| formula | symmetry | system | theory | result | expt. |
|---|---|---|---|---|---|
| hcp Hf | P63/mmc | - | rSCAN | electronic DOS in a window of about ±0.2 eV centered on the Fermi energy 0.665 states/eV per atom; Fermi velocity averaged over the Fermi surface 4.617 10⁵ m/s | - |
| WS2 | P63/mmc, no. 194 | in the WSe2 lattice | r²SCANh | calculated VBM–CBM gap 1.08 eV | unstrained WS2 (P63/mmc): band gap 1.35 eV (indirect) |